DFT results

AgTeBr (P21/m) by r2SCAN+rVV10 => formation energy per atom -0.27 eV/atom
B2 HfPt (Pm-3m) by r²SCAN => formation energy per atom -1.01 eV/atom; vs expt.: HfPt (phase not stated): formation enthalpy -226.7 kJ/mol (crystal structure not reported)
VCsAt₃ (No. 194) by r2SCAN+rVV10 => formation energy per atom -1.01 eV/atom
Cs3Ca2H7 (I4/mmm) by r²SCAN => formation energy per atom -0.47 eV/atom
TiCaNaCl₆ (No. 15) by r2SCAN+U+rVV10 => formation energy per atom -2.21 eV/atom
CrW₃V₂ (No. 65) by r²SCAN => formation energy per atom -0.02 eV/atom
Bi₄RuCl₂ (No. 87) by r2SCAN+rVV10 => formation energy per atom -0.47 eV/atom
Rh₅AgSe₈ (No. 216) by r²SCAN => formation energy per atom -0.43 eV/atom
Cu₂Pd₃Mg₂ (No. 12) by r²SCAN => formation energy per atom -0.41 eV/atom
BeCr₂B₂ (No. 127) by r²SCAN => formation energy per atom -0.36 eV/atom
ordered Sr₀.₄Ca₀.₆ (No. 43) by r²SCAN => formation energy per atom 0.04 eV/atom
Pa₂SeCl₈ (No. 12) by r2SCAN+rVV10 => formation energy per atom -2.00 eV/atom
IrZn4Ga (C2/c) by r²SCAN => formation energy per atom -0.17 eV/atom
CuPd₄Ba₂Sb₃ (No. 115) by r²SCAN => formation energy per atom -0.75 eV/atom
GaZr₂P (No. 63) by r²SCAN => formation energy per atom -1.14 eV/atom
Ca5Au5Zn2 (C2/m) by r²SCAN => formation energy per atom -0.69 eV/atom
IrGaAl4 (I41/amd) by r²SCAN => formation energy per atom -0.49 eV/atom
ordered K₁.₅Na₀.₅PtO₃ (No. 12) by r²SCAN => formation energy per atom -1.24 eV/atom
VTl₃Br₇ (No. 5) by r2SCAN+U+rVV10 => formation energy per atom -0.87 eV/atom
NbTcSi (P-62m) by r²SCAN => formation energy per atom -0.68 eV/atom
CsCuS6 (P-1) by r2SCAN+rVV10 => formation energy per atom -0.42 eV/atom
FeK₃As₂O₆ (No. 164) by r2SCAN+U => formation energy per atom -1.74 eV/atom
ReK₂Rb₃O₆ (No. 12) by r²SCAN => formation energy per atom -1.81 eV/atom
RhHo₂Ge₂ (No. 12) by r²SCAN => formation energy per atom -1.04 eV/atom